crystal  space group  system  functional  result
Ag4CuPd4  I4/mmm, #139  -  DFT (r2SCAN)  states at the Fermi level per eV per atom of its element (Pd 4d) 0.35; states at the Fermi level per eV per atom of its element (Cu 3d) 0.097; states at the Fermi level per eV per atom of its element (Ag 4d) 0.048
Ca3Pt4Ga2  C2/m  -  DFT (r2SCAN)  width of hyperbolic range 0.00 eV; mean interband ε2 from 800 to 2500 nm 34
LaCuZnFeO6  Pc  -  r²SCAN+U  elastic constant (C46) -10.6 GPa
Nb13Rh3  Amm2, #38  -  DFT (r2SCAN)  absorption of a small sphere in water (400 to 700 nm) 11 μm²/μm³; absorption of a small sphere in water (700 to 1350 nm) 2.9 μm²/μm³
Sr2Au4Ga3Sn  P-4m2  -  DFT (r2SCAN)  volume 22.3 Å³/atom
BaPdPtSn  R3m, #160  119Sn Mössbauer spectrum  DFT (r2SCAN)  isomer shift against CaSnO3 or SnO2 (Sn) 1.57 mm/s; quadrupole splitting (Sn) -1.21 mm/s; field gradient Vzz (Sn) 14.6 ×10²¹ V/m²; field gradient's asymmetry (Sn) 0.00
C17H13N3O  P-1, #2  -  r²SCAN+rVV10  electron mass (at 2° from a) 3.7 m_e; electron mass (at 6° from c) 14 m_e
Rb3BiSb2O6  P-3m1  -  DFT (r2SCAN)  field gradient Vzz (Bi) 3.02 ×10²¹ V/m²; field gradient's asymmetry (Bi) 0.00; quadrupole coupling size (Bi) 30.8 MHz; highest NQR line (Bi) 5.14 MHz; field gradient Vzz (Sb) -29.9 ×10²¹ V/m²; field gradient's asymmetry (Sb) 0.00
RuTi2Zn  P4/mmm, #123  99Ru Mössbauer spectrum  DFT (r2SCAN)  isomer shift against Ru metal (Ru) 0.11 mm/s; quadrupole coupling (Ru) 0.07 mm/s; field gradient Vzz (Ru) 0.86 ×10²¹ V/m²; field gradient's asymmetry (Ru) 0.00
CoTaTe2  P2_1/c, #14  -  r²SCAN+rVV10  bulk modulus 41 GPa
Mg3AgAu  C2/m  -  DFT (r2SCAN)  nearest neighbours (Mg–Au) 2.75 Å; nearest neighbours (Mg–Ag) 2.84 Å
O8P2TlU  P-3m1, #164  -  r²SCAN+U shifted to the HSE06 gap  refractive index at long wavelengths 1.77; electronic permittivity 3.13; refractive index at 589 nm 1.81; birefringence at long wavelengths 0.028; birefringence at 589 nm 0.029; Abbe number 22
C11H14N4O7  P-1  -  r²SCAN+rVV10 shifted to the HSE06 gap  refractive index at 589 nm (at 10° from a) 1.61; refractive index at 589 nm (at 45° from b) 2.04; refractive index at 589 nm (at 28° from c) 2.20
D019 Mg0.25Cd0.75  -  -  DFT (r2SCAN)  electrons per atom (filled shells, Cd 4d) 10; band centre from the Fermi level (filled shells, Cd 4d) -9.56 eV
SnSiSe3  P-31m  -  r²SCAN+rVV10  states at the Fermi level 0.38 per eV per atom
GeMnNi2  P4/mmm, #123  -  DFT (r2SCAN)  electrons per atom (filled shells, Ge 4p) 3.2; band centre from the Fermi level (filled shells, Ge 4p) -4.77 eV